{"compound": "CuAu-ordered GaAlN2", "space_group": "P-4m2", "system": "-0.5% biaxial strain in the (001) plane", "method": "PBEsol", "remark": "doubtful", "⟨σ_∥⟩ (tension positive) [GPa]": -1.482}